First-principles data

[r²SCAN] antipolar orthorhombic (Pbca) ZrO2 with Ba on 6.25% of the cation sites and Mo on 6.25% of the cation sites, stress-free, one quasi-random Zr28Ba2Mo2O64 cell (remark: not checked against measurements): shortest edge of the pseudocubic cell = 5.101 Å, middle edge of the pseudocubic cell = 5.151 Å, longest edge of the pseudocubic cell = 5.292 Å
[LDA] vacancy-compensated Ba-doped Pca2₁ HfO2, Ba on 6.25% of cation sites and vacancies on 3.12% of O sites, clamped to the polar phase's (111) plane at +2% biaxial strain, in its own lowest orientation, one quasi-random Hf30Ba2O62 cell (remark: not checked against measurements): shortest edge of the pseudocubic cell = 5.018 Å, middle edge of the pseudocubic cell = 5.094 Å, longest edge of the pseudocubic cell = 5.218 Å
[PBEsol] vacancy-compensated Sc-doped Pca2₁ HfO2, Sc on 12.5% of cation sites and vacancies on 3.12% of O sites, clamped to the polar phase's (001) plane at 0% biaxial strain, in its own lowest orientation, one quasi-random Hf28Sc4O62 cell (remark: not checked against measurements): shortest edge of the pseudocubic cell = 5.027 Å, middle edge of the pseudocubic cell = 5.053 Å, longest edge of the pseudocubic cell = 5.202 Å
[PBEsol] antipolar orthorhombic (Pbca) Hf0.5Zr0.5O2 doped with 3.12 cat.% Sr, charge-compensated by oxygen vacancies on 1.56% of the O sites, clamped to the polar phase's (111) plane at +3% biaxial strain, in its own lowest orientation, one quasi-random Zr16Hf15SrO63 cell (remark: not checked against measurements): shortest edge of the pseudocubic cell = 5.102 Å, middle edge of the pseudocubic cell = 5.138 Å, longest edge of the pseudocubic cell = 5.311 Å
[r2SCAN+rVV10] antipolar orthorhombic (Pbca) Hf0.5Zr0.5O2 doped with 6.25 cat.% Sr, charge-compensated by oxygen vacancies on 3.12% of the O sites, clamped to the polar phase's (001) plane at +2% biaxial strain, in its own lowest orientation, one quasi-random Hf15Zr15Sr2O62 cell (remark: not checked against measurements): shortest edge of the pseudocubic cell = 4.952 Å, middle edge of the pseudocubic cell = 5.146 Å, longest edge of the pseudocubic cell = 5.380 Å
[LDA] antipolar orthorhombic ZrO2 (space group Pbca) with an anion-site N fraction of 3.12% and a compensating O-site vacancy fraction of 1.56%, clamped to the polar phase's (111) plane at -2% biaxial strain, in its own lowest orientation, Zr32O61N2 cell (remark: not checked against measurements): shortest edge of the pseudocubic cell = 4.969 Å, middle edge of the pseudocubic cell = 5.016 Å, longest edge of the pseudocubic cell = 5.167 Å
[r²SCAN] antipolar orthorhombic (Pbca) HfO2 doped with 6.25 cat.% La, charge-compensated by oxygen vacancies on 1.56% of the O sites, clamped to the polar phase's (001) plane at -2% biaxial strain, in its own lowest orientation, one quasi-random Hf30La2O63 cell (remark: not checked against measurements): shortest edge of the pseudocubic cell = 4.956 Å, middle edge of the pseudocubic cell = 5.175 Å, longest edge of the pseudocubic cell = 5.272 Å
[r2SCAN+rVV10] antipolar o-Hf0.5Zr0.5O2 (Pbca) with 3.12% of cation sites occupied by Ge and 3.12% by Ti, stress-free, one quasi-random Hf15Zr15GeTiO64 cell (remark: not checked against measurements): shortest edge of the pseudocubic cell = 4.998 Å, middle edge of the pseudocubic cell = 5.051 Å, longest edge of the pseudocubic cell = 5.215 Å
[r²SCAN] antipolar o-HfO2 (Pbca) with 6.25% of cation sites occupied by Ba and 6.25% by W, stress-free, one quasi-random Hf28Ba2W2O64 cell (remark: not checked against measurements): shortest edge of the pseudocubic cell = 5.064 Å, middle edge of the pseudocubic cell = 5.117 Å, longest edge of the pseudocubic cell = 5.255 Å
[LDA] tetragonal (P42/nmc) HfO2 with Y on 12.5% of the cation sites and compensating vacancies on 3.12% of the O sites, with the dopants filling adjacent cation planes in turn, normal to the polar phase's b axis, stress-free, Hf28Y4O62 cell (remark: the tetragonal cell is distorted, and is tetragonal only on average): shortest edge of the pseudocubic cell = 5.058 Å, middle edge of the pseudocubic cell = 5.065 Å, longest edge of the pseudocubic cell = 5.080 Å
[LDA] N-substituted o-HfO2 (Pca2₁, polar) with N on 3.12% of anion sites and compensating vacancies on 1.56% of O sites, clamped to the polar phase's (111) plane at 0% biaxial strain, in its own lowest orientation, Hf32O61N2 cell (remark: not checked against measurements): shortest edge of the pseudocubic cell = 4.979 Å, middle edge of the pseudocubic cell = 5.014 Å, longest edge of the pseudocubic cell = 5.189 Å
[r2SCAN+rVV10] antipolar o-HfO2 (Pbca) with 3.12% of cation sites occupied by Y and 3.12% by V, stress-free, one quasi-random Hf30YVO64 cell (remark: not checked against measurements): shortest edge of the pseudocubic cell = 4.989 Å, middle edge of the pseudocubic cell = 5.049 Å, longest edge of the pseudocubic cell = 5.217 Å